Simulation summary

A Ga atom (bonded to 4 O; 2.66 Å from the defect) at an O vacancy holding two H (charge +2; as one H on metal and a hydroxyl; the missing O was bonded to 3 Ga; nearest metals Ga at 1.9 Å, Ga at 1.9 Å, Ga at 3.1 Å, Ga at 3.8 Å and Ga at 3.9 Å) in amorphous In-Ga-O with In:Ga = 1:5 was studied in HSE06 on r2SCAN geometries (remark: such values missed their lab check; a learned potential made the glass), where its quadrupole coupling C_Q of ⁷¹Ga equals 16.9 MHz. A Ga atom (bonded to 5 O; 3.93 Å from the defect) at interstitial H (charge -1; as a hydroxyl; nearest metals Ga at 2.4 Å, Ga at 2.6 Å, Zn at 2.6 Å, Ga at 2.7 Å and Zn at 2.9 Å) in amorphous Ga-Zn oxide (Ga:Zn = 5:1) was studied in LAK on r2SCAN geometries (remark: such values missed their lab check; a learned potential made the glass; metals trap two of the electrons; includes a lasting rearrangement of the glass), where its quadrupole coupling C_Q of ⁷¹Ga equals -4.4 MHz. Within r²SCAN, a Ga atom (bonded to 5 O; 3.75 Å from the defect) at an O vacancy (charge +2; the missing O was bonded to 3 Ga; nearest metals Ga at 2.0 Å, Ga at 2.2 Å, Ga at 2.6 Å, Ga at 3.1 Å and Ga at 3.4 Å) in am-Ga2O3 (remark: such values missed their lab check; a learned potential made the glass) is found to have a quadrupole coupling C_Q of ⁷¹Ga of -19.9 MHz and a field-gradient asymmetry η of 0.70. Within LAK on r2SCAN geometries, a Ga atom (bonded to 4 O; 3.99 Å from the defect) at interstitial H (charge +1; as a hydroxyl; nearest metals Zn at 2.3 Å, Zn at 2.4 Å, Ga at 2.4 Å, Ga at 2.5 Å and In at 3.0 Å) in amorphous In-Ga-Zn oxide (In:Ga:Zn = 2:3:1) (remark: such values missed their lab check; a learned potential made the glass) is found to have a quadrupole coupling C_Q of ⁷¹Ga of -11.8 MHz. A Ga atom (bonded to 5 O; to 4 O without the defect; 2.54 Å from the defect) (the higher in coupling of 2 such) at interstitial H (charge -1; as a hydroxyl; nearest metals Ga at 2.4 Å, Zn at 2.4 Å, Ga at 2.5 Å, Ga at 2.5 Å and In at 2.8 Å) in a-InGaZnO (In:Ga:Zn = 1:4:1) was studied in LAK on r2SCAN geometries (remark: such values missed their lab check; a learned potential made the glass; metals trap two of the electrons, and in HSE06 such forms are almost never as stable as charge +1), where its quadrupole coupling C_Q of ⁷¹Ga equals 26.1 MHz. A Ga atom (bonded to 4 O; 3.83 Å from the defect) at an O vacancy (charge 0; the missing O was bonded to 3 In and 1 Ga; nearest metals In at 1.7 Å, Ga at 2.1 Å, In at 2.3 Å, In at 2.4 Å and Ga at 3.0 Å) in amorphous In-Ga-O with In:Ga = 1:2 was studied in LAK on r2SCAN geometries (remark: such values missed their lab check; a learned potential made the glass), where its quadrupole coupling C_Q of ⁷¹Ga equals -21.2 MHz. A Ga atom (bonded to 4 O; 3.14 Å from the defect) at interstitial H (charge -1; as H on metal; nearest metals Ga at 1.5 Å, Zn at 2.1 Å, Ga at 2.7 Å, Zn at 2.9 Å and Ga at 3.1 Å) in amorphous Ga-Zn oxide (Ga:Zn = 1:1) was studied in LAK on r2SCAN geometries (remark: such values missed their lab check; a learned potential made the glass; usually not the lowest form at this charge; includes a lasting rearrangement of the glass), where its quadrupole coupling C_Q of ⁷¹Ga equals -11.5 MHz. A Ga atom (bonded to 4 O at 1.83 to 1.92 Å) in amorphous Ga-Zn-O with Ga:Zn = 2:1 (defect-free quenched configuration #5) was studied in HSE06 on r2SCAN geometries (remark: such values missed their lab check; a learned potential made the glass), where its quadrupole coupling C_Q of ⁷¹Ga equals -25.0 MHz.